compound; symmetry; method; result; measured
bcc rubidium; -; PBEsol; "ρ 1.647 g/cm^3; mean nearest-neighbor separation 4.819 Å; lattice constant a 5.565 Å; ⟨dNN⟩ (Rb site, 8-fold coordination) 4.819 Å"; density 1532 kg/m³, or 1.532 g/cm³ (bcc, 293 K), a = 5.585 Å (bcc, not marked as room temperature, probably low temperature)
Nb3MoS5Se3; No. 8; PBE+D3(BJ); "ρ 5.543 g/cm^3; mean nearest-neighbor separation 2.470 Å; lattice constant a 24.89 Å; unit cell dimension b 3.313 Å; c lattice constant 5.741 Å; β (conventional cell) 102.3 °"; -